InGaZnO₄ (amorphous), In atom (bonded to 5 O; to 6 O without the defect; 3.76 Å from the defect) at interstitial H (charge +1; as a hydroxyl; nearest metals Ga at 2.4 Å, In at 2.6 Å, Ga at 2.8 Å, Ga at 2.9 Å and Zn at 3.0 Å) by DFT (r2SCAN) (remark: not checked against measurements; a learned potential made the glass; includes a lasting rearrangement of the glass; without the cell's charged background, about 0.2 eV higher per unit of positive charge; with the core hole its sign may differ) => In 1s binding energy shift in the initial-state approximation, relative to the In mean in the pristine film -0.11 eV, initial-state In 1s core-level binding energy shift relative to the same atom in the defect-free structure 0.08 eV